DD-r2SCAN run on HfZrO4 (HZO) (Pc, #7), Fe substitutional on Hf, net spin 6 μB at charge 0 and 5 μB at charge -1 (remark: the same atoms are lower as another defect; the spin is unsure; the carrier changes its orbital on the way; the host also self-traps holes; from an extrapolated curve; such barriers missed their lab check, and real ones can be far lower) finished: hole capture barrier Eb (classical, CCD, initial charge state q = -1) = 0.00 eV
hybrid DFT (HSE06) run on AlN (aluminum nitride), Mg substitutional on Al next to an Al vacancy, net spin 2 μB at charge 0 and 3 μB at charge -1 (remark: the spin is unsure; may be a broken-symmetry spin state; such barriers missed their lab check, and real ones can be far lower) finished: hole capture barrier Eb (classical, CCD, initial charge state q = -1) = 0.61 eV, Marcus hole-capture barrier, q = -1 = 0.61 eV
HISS run on 4H-silicon carbide, Ge substitutional on Si next to a C vacancy, on the hexagonal site of Si and the quasi-cubic site of C, net spin 1 μB at charge +1 and 0 μB at charge 0 (remark: a lower electronic state was found; from an extrapolated curve; such barriers missed their lab check, and real ones can be far lower) finished: classical activation energy for electron capture at charge +1, from the CC diagram = 0.38 eV
hybrid DFT (HSE06) run on baddeleyite-type hafnium oxide, W substitutional on Hf next to an O vacancy, on the O site with 3 Hf neighbours at a mean 2.08 Å, net spin 2 μB at charge -2 and 1 μB at charge -3 (remark: the spin is unsure; such barriers missed their lab check, and real ones can be far lower) finished: classical activation energy for electron capture at charge -2, from the CC diagram = 0.00 eV, Marcus barrier for electron capture in charge state -2 = 0.00 eV
DFT (r2SCAN) run on alpha-quartz silica (P3_221, #154), Ge substitutional on Si next to an O vacancy, net spin 0 μB at charge 0 and 1 μB at charge -1 (remark: the same atoms are lower as another defect; from an extrapolated curve; such barriers missed their lab check, and real ones can be far lower) finished: classical activation energy for electron capture at charge 0, from the CC diagram = 0.23 eV, Marcus barrier for electron capture in charge state 0 = 0.20 eV, Marcus hole-capture barrier, q = -1 = 2.01 eV
DFT (r2SCAN) run on monoclinic ZrO2 (P21/c), C on O's site, on the O site with 3 Zr neighbours at a mean 2.09 Å, net spin 0 μB at charge +4 and 1 μB at charge +3 (remark: it has rearranged away from the named sites; from an extrapolated curve; such barriers missed their lab check, and real ones can be far lower) finished: classical activation energy for electron capture at charge +4, from the CC diagram = 0.48 eV
DD-r2SCAN run on MgO (Fm-3m), Fe on Mg's site, net spin 4 μB at charge +2 and 5 μB at charge +1 (remark: from an extrapolated curve; such barriers missed their lab check, and real ones can be far lower) finished: hole capture barrier Eb (classical, CCD, initial charge state q = +1) = 0.08 eV, Marcus hole-capture barrier, q = +1 = 0.09 eV
DD-r2SCAN run on alpha-quartz GeO2 (P3121), vacancy of O, net spin 0 μB at charge +2 and 1 μB at charge +1 (remark: one charge is never the lowest (negative U); one vibration describes it poorly; an unsure charge correction; such barriers missed their lab check, and real ones can be far lower) finished: hole capture barrier Eb (classical, CCD, initial charge state q = +1) = 1.16 eV
hybrid DFT (HSE06) run on corundum (alumina), Ta interstitial, net spin 2 μB at charge +1 and 1 μB at charge 0 (remark: such barriers missed their lab check, and real ones can be far lower) finished: classical activation energy for electron capture at charge +1, from the CC diagram = 0.01 eV, Marcus barrier for electron capture in charge state +1 = 0.03 eV
HISS run on monoclinic gallium oxide, N substitutional on O next to a Ga vacancy, on the Ga site with 4 O neighbours at a mean 1.84 Å and the O site with 3 Ga neighbours at a mean 1.87 Å, net spin 2 μB at charge 0 and 1 μB at charge -1 (remark: one charge is never the lowest (negative U); the host also self-traps holes; from an extrapolated curve; such barriers missed their lab check, and real ones can be far lower) finished: hole capture barrier Eb (classical, CCD, initial charge state q = -1) = 0.73 eV
DD-r2SCAN run on GaN (gallium nitride), Ge substitutional on Ga next to a Ga vacancy, net spin 1 μB at charge -1 and 0 μB at charge -2 (remark: from an extrapolated curve; such barriers missed their lab check, and real ones can be far lower) finished: hole capture barrier Eb (classical, CCD, initial charge state q = -2) = 1.29 eV
DFT (r2SCAN) run on GaAs (gallium arsenide), O substitutional on As next to an As vacancy, net spin 0 μB at charge 0 and 1 μB at charge -1 (remark: one charge is never the lowest (negative U); the same atoms are lower as another defect; such barriers missed their lab check, and real ones can be far lower) finished: classical activation energy for electron capture at charge 0, from the CC diagram = 0.06 eV, Marcus barrier for electron capture in charge state 0 = 0.06 eV, Marcus hole-capture barrier, q = -1 = 0.30 eV
DFT (r2SCAN) run on Si (silicon), substitutional O impurity, net spin 1 μB at charge +1 and 0 μB at charge 0 (remark: it has rearranged away from the named sites; a lower electronic state was found; one charge would lose its carrier to a band; such barriers missed their lab check, and real ones can be far lower) finished: hole capture barrier Eb (classical, CCD, initial charge state q = 0) = 0.14 eV